Computed values

formula	system	method	remark	result
diamond (C)	iron substitutional, dopant-favourable growth limit, (Δμ_Fe, Δμ_C) = (0, 0.12) eV with respect to the elements	r2SCAN with HSE06 band edges	not converged with the cell's size; not checked against measurements	formation energy with Fermi level at valence band top (charge +1) 5.94 eV; formation energy with Fermi level at valence band top (charge 0) 6.43 eV; formation energy with Fermi level at valence band top (charge -1) 10.64 eV; formation energy with Fermi level at valence band top (charge -2) 16.36 eV; formation energy with Fermi level in mid gap 6.43 eV
gas-phase dissociative electron attachment e⁻ + Ti(SMe)4 → Ti(SMe)3 + SMe⁻	-	B2GP-PLYP-D3(BJ)//ωB97X-D3(BJ)	not checked against measurements	thermochemical threshold energy at 0 K 1.67 eV